Computed values

[DFT (r2SCAN)] trigonal LaGeTaO₆ (space group P312): magnetic moment per atom = 0.00 μB per atom
[r²SCAN+rVV10] orthorhombic Mg₂HgTe₃ (space group Imm2): magnetic moment per atom = 0.00 μB per atom